At the PBEsol, Reuss's bound at 300 K level, BaC6 (P6/mmm) shows a Reuss lower bound on the bulk modulus at T = 300 K from GGA-PBEsol of 99.9 GPa.

At the PBEsol, Reuss's bound at 300 K level, Hf2TiN (Amm2) shows a Reuss lower bound on the bulk modulus at T = 300 K from GGA-PBEsol of 147 GPa.